Within a collision-limit estimate on ωB97M(2)//PBE0-D3(BJ), the gas-phase reaction AlMeCl2(OMe2) → AlMeCl2 + Me2O (remark: not checked against measurements) is found to have a log10 of an upper bound on the high-pressure rate constant in s⁻¹ (200 °C) of 5.7, a log10 of an upper bound on the high-pressure rate constant in s⁻¹ (300 °C) of 7.9 and a log10 of an upper bound on the high-pressure rate constant in s⁻¹ (400 °C) of 9.4.

the gas-phase reaction InMe2(SiH3) → InMe(SiH3) + Me was studied in a collision-limit estimate on ωB97M(2)//PBE0-D3(BJ) (remark: not checked against measurements), where its log10 of an upper bound on the high-pressure rate constant in s⁻¹ (200 °C) equals -11.5, its log10 of an upper bound on the high-pressure rate constant in s⁻¹ (300 °C) equals -6.3 and its log10 of an upper bound on the high-pressure rate constant in s⁻¹ (400 °C) equals -2.7.

the gas-phase reaction [ZnMeI]2 → 2 ZnMeI was studied in a collision-limit estimate on CCSD(T)//PBE0-D3(BJ) (remark: not checked against measurements), where its log10 of an upper bound on the high-pressure rate constant in s⁻¹ (200 °C) equals 10.7, its log10 of an upper bound on the high-pressure rate constant in s⁻¹ (300 °C) equals 11.8 and its log10 of an upper bound on the high-pressure rate constant in s⁻¹ (400 °C) equals 12.6.

the gas-phase reaction Pt(C5Me5)2 → Pt(C5Me5) + C5Me5 was studied in a collision-limit estimate on ωB97M(2)//PBE0-D3(BJ) (remark: not checked against measurements; far from the other functionals), where its log10 of an upper bound on the high-pressure rate constant in s⁻¹ (200 °C) equals -20.3, its log10 of an upper bound on the high-pressure rate constant in s⁻¹ (300 °C) equals -13.1 and its log10 of an upper bound on the high-pressure rate constant in s⁻¹ (400 °C) equals -8.1.

the gas-phase reaction CuCp(PF3) → CuCp + PF3 was studied in a collision-limit estimate on ωB97M-V//PBE0-D3(BJ) (remark: not checked against measurements; unsure, as CCSD(T) disagrees), where its log10 of an upper bound on the high-pressure rate constant in s⁻¹ (200 °C) equals -0.1, its log10 of an upper bound on the high-pressure rate constant in s⁻¹ (300 °C) equals 3.2 and its log10 of an upper bound on the high-pressure rate constant in s⁻¹ (400 °C) equals 5.5.

Within a collision-limit estimate on CCSD(T)//PBE0-D3(BJ), the gas-phase reaction ZnMe(OAc) → ZnMe + OAc (remark: not checked against measurements; the program warned about an electronic state) is found to have a log10 of an upper bound on the high-pressure rate constant in s⁻¹ (200 °C) of -33.1, a log10 of an upper bound on the high-pressure rate constant in s⁻¹ (300 °C) of -24.2 and a log10 of an upper bound on the high-pressure rate constant in s⁻¹ (400 °C) of -17.9.

Within a collision-limit estimate on ωB97M-V//PBE0-D3(BJ), the gas-phase reaction HfCl3(OPh) → HfCl3 + OPh (remark: not checked against measurements) is found to have a log10 of an upper bound on the high-pressure rate constant in s⁻¹ (200 °C) of -29.2, a log10 of an upper bound on the high-pressure rate constant in s⁻¹ (300 °C) of -20.8 and a log10 of an upper bound on the high-pressure rate constant in s⁻¹ (400 °C) of -14.9.

the gas-phase reaction Ni(CO)3(CNMe) → Ni(CO)3 + CNMe (CNMe: methyl isocyanide) was studied in a collision-limit estimate on CCSD(T)//PBE0-D3(BJ) (remark: not checked against measurements), where its log10 of an upper bound on the high-pressure rate constant in s⁻¹ (200 °C) equals 2.0.

the gas-phase reaction TiEt(OMe)3 → Ti(OMe)3 + Et was studied in a collision-limit estimate on r²SCAN-D4//PBE0-D3(BJ) (remark: not checked against measurements), where its log10 of an upper bound on the high-pressure rate constant in s⁻¹ (200 °C) equals -4.2, its log10 of an upper bound on the high-pressure rate constant in s⁻¹ (300 °C) equals 0.1 and its log10 of an upper bound on the high-pressure rate constant in s⁻¹ (400 °C) equals 3.0.

Within a collision-limit estimate on ωB97M(2)//PBE0-D3(BJ), the gas-phase reaction MgCp(SiMe3) → MgCp + SiMe3 (remark: not checked against measurements) is found to have a log10 of an upper bound on the high-pressure rate constant in s⁻¹ (400 °C) of -0.3.

the gas-phase reaction W(CO)5(NH3) → W(CO)4(NH3) + CO was studied in a collision-limit estimate on r²SCAN-D4//PBE0-D3(BJ) (remark: not checked against measurements), where its log10 of an upper bound on the high-pressure rate constant in s⁻¹ (200 °C) equals -2.6, its log10 of an upper bound on the high-pressure rate constant in s⁻¹ (300 °C) equals 1.1 and its log10 of an upper bound on the high-pressure rate constant in s⁻¹ (400 °C) equals 3.6.

the gas-phase reaction RhH(PF3)4 → RhH(PF3)3 + PF3 was studied in a collision-limit estimate on PBE0-D3(BJ) (remark: not checked against measurements), where its log10 of an upper bound on the high-pressure rate constant in s⁻¹ (200 °C) equals 5.1, its log10 of an upper bound on the high-pressure rate constant in s⁻¹ (300 °C) equals 7.7 and its log10 of an upper bound on the high-pressure rate constant in s⁻¹ (400 °C) equals 9.5.

Within a collision-limit estimate on ωB97M(2)//PBE0-D3(BJ), the gas-phase reaction Sc(SiH3)Cl2 → ScCl2 + SiH3 (remark: not checked against measurements) is found to have a log10 of an upper bound on the high-pressure rate constant in s⁻¹ (400 °C) of -0.2.

Within a collision-limit estimate on r²SCAN-D4//PBE0-D3(BJ), the gas-phase reaction YCl3(thf) → YCl3 + THF (thf: tetrahydrofuran) (remark: not checked against measurements) is found to have a log10 of an upper bound on the high-pressure rate constant in s⁻¹ (200 °C) of 1.5.

Within a collision-limit estimate on PBE0-D3(BJ), the gas-phase reaction [Y(OMe)3]2 → 2 Y(OMe)3 (remark: not checked against measurements) is found to have a log10 of an upper bound on the high-pressure rate constant in s⁻¹ (200 °C) of -7.3, a log10 of an upper bound on the high-pressure rate constant in s⁻¹ (300 °C) of -2.6 and a log10 of an upper bound on the high-pressure rate constant in s⁻¹ (400 °C) of 0.8.

the gas-phase reaction [Ag(iPr-amd)]2 → 2 Ag(iPr-amd) (iPr-amd: N,N'-diisopropylacetamidinato) was studied in a collision-limit estimate on ωB97M-V//PBE0-D3(BJ) (remark: not checked against measurements), where its log10 of an upper bound on the high-pressure rate constant in s⁻¹ (200 °C) equals -11.0, its log10 of an upper bound on the high-pressure rate constant in s⁻¹ (300 °C) equals -5.3 and its log10 of an upper bound on the high-pressure rate constant in s⁻¹ (400 °C) equals -1.4.

Within a collision-limit estimate on ωB97M-V//PBE0-D3(BJ), the gas-phase reaction Ir(C5Me5)(chd) → Ir(C5Me5) + chd (chd: 1,3-cyclohexadiene) (remark: not checked against measurements) is found to have a log10 of an upper bound on the high-pressure rate constant in s⁻¹ (200 °C) of -28.8, a log10 of an upper bound on the high-pressure rate constant in s⁻¹ (300 °C) of -20.1 and a log10 of an upper bound on the high-pressure rate constant in s⁻¹ (400 °C) of -14.0.

the gas-phase reaction AlF3(py) → AlF3 + pyridine (py: pyridine) was studied in a collision-limit estimate on ωB97M-V//PBE0-D3(BJ) (remark: not checked against measurements), where its log10 of an upper bound on the high-pressure rate constant in s⁻¹ (200 °C) equals -1.6 and its log10 of an upper bound on the high-pressure rate constant in s⁻¹ (300 °C) equals 1.8.

the gas-phase reaction Hf(OMe)3(OiPr) → Hf(OMe)3 + OiPr was studied in a collision-limit estimate on ωB97M-V//PBE0-D3(BJ) (remark: not checked against measurements), where its log10 of an upper bound on the high-pressure rate constant in s⁻¹ (200 °C) equals -34.6, its log10 of an upper bound on the high-pressure rate constant in s⁻¹ (300 °C) equals -25.0 and its log10 of an upper bound on the high-pressure rate constant in s⁻¹ (400 °C) equals -18.3.

Within a collision-limit estimate on ωB97M-V//PBE0-D3(BJ), the gas-phase reaction Ni(PF3)3 → Ni(PF3)2 + PF3 (remark: not checked against measurements) is found to have a log10 of an upper bound on the high-pressure rate constant in s⁻¹ (200 °C) of 3.3, a log10 of an upper bound on the high-pressure rate constant in s⁻¹ (300 °C) of 6.0 and a log10 of an upper bound on the high-pressure rate constant in s⁻¹ (400 °C) of 7.9.

Within a collision-limit estimate on ωB97M(2)//PBE0-D3(BJ), the gas-phase reaction ZnCl2(NCMe) → ZnCl2 + MeCN (NCMe: acetonitrile) (remark: not checked against measurements) is found to have a log10 of an upper bound on the high-pressure rate constant in s⁻¹ (200 °C) of 9.0, a log10 of an upper bound on the high-pressure rate constant in s⁻¹ (300 °C) of 10.1 and a log10 of an upper bound on the high-pressure rate constant in s⁻¹ (400 °C) of 11.0.

Within a collision-limit estimate on ωB97M-V//PBE0-D3(BJ), the gas-phase reaction Ta(SiCl3)Cl4 → TaCl4 + SiCl3 (remark: not checked against measurements) is found to have a log10 of an upper bound on the high-pressure rate constant in s⁻¹ (200 °C) of -0.4.

the gas-phase reaction Mo(CO)5(NCMe) → Mo(CO)4(NCMe) + CO (NCMe: acetonitrile) was studied in a collision-limit estimate on r²SCAN-D4//PBE0-D3(BJ) (remark: not checked against measurements), where its log10 of an upper bound on the high-pressure rate constant in s⁻¹ (200 °C) equals 0.6, its log10 of an upper bound on the high-pressure rate constant in s⁻¹ (300 °C) equals 3.7 and its log10 of an upper bound on the high-pressure rate constant in s⁻¹ (400 °C) equals 5.9.

the gas-phase reaction VMe4 → VMe3 + Me was studied in a collision-limit estimate on ωB97M-V//PBE0-D3(BJ) (remark: not checked against measurements), where its log10 of an upper bound on the high-pressure rate constant in s⁻¹ (300 °C) equals -1.2 and its log10 of an upper bound on the high-pressure rate constant in s⁻¹ (400 °C) equals 1.6.

the gas-phase reaction Rh(iPr-amd)(CO)2 → Rh(iPr-amd)(CO) + CO (iPr-amd: N,N'-diisopropylacetamidinato) was studied in a collision-limit estimate on ωB97M-V//PBE0-D3(BJ) (remark: not checked against measurements), where its log10 of an upper bound on the high-pressure rate constant in s⁻¹ (300 °C) equals 0.2.

Within a collision-limit estimate on ωB97M(2)//PBE0-D3(BJ), the gas-phase reaction LaCp2(OH) → LaCp2 + OH (remark: not checked against measurements) is found to have a log10 of an upper bound on the high-pressure rate constant in s⁻¹ (200 °C) of -39.6, a log10 of an upper bound on the high-pressure rate constant in s⁻¹ (300 °C) of -29.6 and a log10 of an upper bound on the high-pressure rate constant in s⁻¹ (400 °C) of -22.6.

the gas-phase reaction NiCl2(PH3) → NiCl2 + PH3 was studied in a collision-limit estimate on CCSD(T)//PBE0-D3(BJ) (remark: not checked against measurements; a ground state's spin is unsure; the program warned about an electronic state), where its log10 of an upper bound on the high-pressure rate constant in s⁻¹ (200 °C) equals 7.8, its log10 of an upper bound on the high-pressure rate constant in s⁻¹ (300 °C) equals 9.2 and its log10 of an upper bound on the high-pressure rate constant in s⁻¹ (400 °C) equals 10.2.